Calculated properties

When GaVO4 (I-4, no. 82) is calculated with GGA-PBEsol, the elastic constant C44 is 3.06 GPa, the median energy of the optical transitions is 6.006 eV and the Poisson's ratio (Hill average) is 0.150.

We ran PET-OMat-S (machine-learned potential) on GeS2 (I-42d, no. 122) and found that its elastic constant C44 is 20.16 GPa, its Poisson's ratio (Hill average) is 0.211, its longitudinal speed of sound in a polycrystal is 3.730 km/s, its transverse speed of sound in a polycrystal is 2.258 km/s and its elastic Debye temperature is 252.3 K. Experiment gives GeS2 (amorphous) a Debye temperature of 170 K (low-temperature limit).

We ran PET-MAD-S 1.6 (machine-learned potential) on Zr4Ta2BiSb (P4/mmm, no. 123) (1:1 superlattice) and found that its elastic constant C44 is 47.86 GPa, its Poisson's ratio (Hill average) is 0.303, its longitudinal speed of sound in a polycrystal is 4.110 km/s, its transverse speed of sound in a polycrystal is 2.187 km/s and its elastic Debye temperature is 260.9 K.

We ran PET-OMat-S (machine-learned potential) on AgCu2InBi2 (P-4m2, no. 115) and found that its elastic constant C44 is 16.11 GPa, its highest zone-centre vibration of the computed cell is 138.2 cm⁻¹, its Poisson's ratio (Hill average) is 0.365, its longitudinal speed of sound in a polycrystal is 2.975 km/s, its transverse speed of sound in a polycrystal is 1.372 km/s and its elastic Debye temperature is 162.0 K.

When PdNi3 (P6_3/mmc, no. 194) is calculated with PET-OMat-S (machine-learned potential), the elastic constant C44 is 44.15 GPa, the highest zone-centre vibration of the computed cell is 262.8 cm⁻¹, the Poisson's ratio (Hill average) is 0.355, the longitudinal speed of sound in a polycrystal is 5.230 km/s, the transverse speed of sound in a polycrystal is 2.481 km/s and the elastic Debye temperature is 362.7 K.

We ran MACE-MPA-0 (machine-learned potential) on FePd2Ag (P4/mmm) and found that its elastic constant C44 is 63.68 GPa, its highest zone-centre vibration of the computed cell is 223.4 cm⁻¹, its Poisson's ratio (Hill average) is 0.349, its longitudinal speed of sound in a polycrystal is 4.300 km/s, its transverse speed of sound in a polycrystal is 2.071 km/s and its elastic Debye temperature is 279.1 K.

When TiNbAl2 (P4/mmm, no. 123) (1:1 superlattice) is calculated with PET-OMat-S (machine-learned potential), the elastic constant C44 is 106.1 GPa, the Poisson's ratio (Hill average) is 0.300, the longitudinal speed of sound in a polycrystal is 6.421 km/s, the transverse speed of sound in a polycrystal is 3.433 km/s and the elastic Debye temperature is 447.4 K.

We ran PET-OMat-S (machine-learned potential) on Fe2PtPdSi2 (P4mm, no. 99) and found that its elastic constant C44 is 38.42 GPa, its Poisson's ratio (Hill average) is 0.383, its longitudinal speed of sound in a polycrystal is 4.986 km/s, its transverse speed of sound in a polycrystal is 2.171 km/s and its elastic Debye temperature is 309.1 K.

We ran MACE-MPA-0 (machine-learned potential) on Zr4Co3Ga (P4/mmm) and found that its elastic constant C44 is 29.18 GPa, its highest zone-centre vibration of the computed cell is 199.2 cm⁻¹, its Poisson's ratio (Hill average) is 0.377, its longitudinal speed of sound in a polycrystal is 4.702 km/s, its transverse speed of sound in a polycrystal is 2.087 km/s and its elastic Debye temperature is 272.9 K.

When NiPtSi (P4/nmm, no. 129) is calculated with PET-OMat-S (machine-learned potential), the elastic constant C44 is 56.34 GPa, the highest zone-centre vibration of the computed cell is 454.1 cm⁻¹, the Poisson's ratio (Hill average) is 0.364, the longitudinal speed of sound in a polycrystal is 4.916 km/s, the transverse speed of sound in a polycrystal is 2.271 km/s and the elastic Debye temperature is 324.8 K.

When ordered FrZn0.5Cd0.5As (P-6m2, no. 187) (1:1 superlattice) is calculated with GGA-PBEsol, the elastic constant C44 is 11.48 GPa, the Poisson's ratio (Hill average) is 0.266, the longitudinal speed of sound in a polycrystal is 2.820 km/s, the transverse speed of sound in a polycrystal is 1.592 km/s and the elastic Debye temperature is 164.4 K.

We ran r²SCAN on FeCo4ZnGa2 (P4/mmm) (remark: doubtful) and found that its elastic constant C44 is 135.2 GPa, its highest zone-centre vibration of the computed cell is 291.4 cm⁻¹, its orbital moment of the most magnetic element is 0.038 μB, its Poisson's ratio (Hill average) is 0.291, its longitudinal speed of sound in a polycrystal is 5.561 km/s and its transverse speed of sound in a polycrystal is 3.021 km/s.